First-principles data

- ZnSnPAs in No. 9: GLLB-SC computed lowest direct bandgap 0.636 eV
- HfSSe in C2/m, sheet, 2 layers: r2SCAN+rVV10 computed lowest direct bandgap 1.185 eV